InTi5 in P-6m2, at 10 GPa by optB88-vdW → mean atomic volume 16.7 Å^3/atom
AcScSeO6 in P312 by optB88-vdW → mean atomic volume 14.0 Å^3/atom